Formula & Symmetry & Method & Calculated band gap in the photodiode [eV] \\
\hline
ScSeBr & Pmmn & HSE06, with r2SCAN's spin-orbit correction & 2.29 \\